Calculated properties

1. AlBP₂ [Pmc2₁]: HSE06@PBE theoretical band gap 1.02 eV
2. MgCuAl₄O₈ [F-43m], neutral O-site vacancy (V_O) (next to 3 Al and 1 Mg), 28 atoms per supercell, pure elements as reference: GGA-PBEsol formation energy 5.59 eV
3. ordered CsBr₀.₅Cl₀.₅ [Fm-3m]: WC mean electron effective mass 0.32 m_e
4. HfSnGe₂Si₂N₈ [P1]: r²SCAN theoretical widest gap near the Fermi level 2.032 eV, theoretical gap between filled and empty levels 2.032 eV
5. MoSSe [P-6m2], Sb incorporated on the Mo sublattice (Sb_Mo) (next to 6 S), 1 of 8 replaced: HSEsol (remark: doubtful) net spin moment of the cell 0.500 μB, largest spin moment on one atom 0.094 μB
6. α-LiAlO₂ [R-3m], (11-20)-oriented surface, 4.2 Å thick: GGA-PBE surface energy 2.10 J/m2
7. zincblende Si₀.₅Ge₀.₅, (1 1 0)-oriented surface, 4.0 Å slab, dangling bonds saturated with H: PW91 ionization energy 5.05 eV
8. MnP-type PdSi [Pnma], (1 0 0)-oriented surface, 13.9 Å thick: SevenNet-0 (machine-learned potential) surface energy 1.05 J/m2
9. BaAlSi [P-6m2], (11-20)-oriented surface, 4.3 Å thick: r²SCAN work function 3.03 eV
10. ordered Zn₀.₅Hg₀.₅S₀.₅Se₀.₅ [R3m], Ag incorporated on the Zn sublattice (Ag_Zn), 25% Ag doping: GGA-PBEsol lattice constant a 4.092 Å, lattice constant c 20.01 Å, mean distance from the doped site to its 4 nearest neighbours 2.515 Å, change in volume per atom 1.269 %
11. ordered AlP₀.₅As₀.₅ [P3m1], neutral As-site vacancy (V_As), supercell of 36 atoms: AM05 (remark: doubtful: the moment doesn't fit the electron count, so bands are partly filled on this k-mesh) net spin moment of the cell 0.779 μB, largest spin moment on one atom 0.033 μB
12. AlInO₃ [C2/m]: GGA-PBE density 5.161 g/cm³, mean distance to the nearest neighbour 1.855 Å, lattice constant a 13.03 Å, lattice constant b 3.196 Å, lattice constant c 5.979 Å, β of the conventional cell 101.1 °